First-principles data

the gas-phase reaction Ag(NEtMe) → Ag(NHMe) + C2H4
functional: transition-state theory on CCSD(T)//PBE0-D3(BJ)
remark: not checked against measurements
log10 of the high-pressure-limit rate constant in s⁻¹ at 200 °C: -9.6
log10 of the high-pressure-limit rate constant in s⁻¹ at 300 °C: -5.6
log10 of the high-pressure-limit rate constant in s⁻¹ at 400 °C: -2.8

(0001) surface of β-Si$_{3}$N$_{4}$ with 6.0 OH and 6.0 NH groups per square nanometre, reaction OH* + aniline → NHPh* + H2O, 1.50 nm² surface unit cell, gas-phase pressure of 10 Pa
functional: transition-state theory on optB88-vdW//r2SCAN+rVV10
remark: r2SCAN+rVV10 missed its lab check on sticking probabilities; the slab has a lower form
Arrhenius E$_{a}$ of the reaction from the adsorbed state at 250 °C: 2.46 eV
log10 of the rate constant from the adsorbed state in s⁻¹ at 250 °C: -12.0
log10(k_−1/s⁻¹) for the reverse step at 250 °C: -2.1
base-10 logarithm of the reactive sticking coefficient, 250 °C: -21.9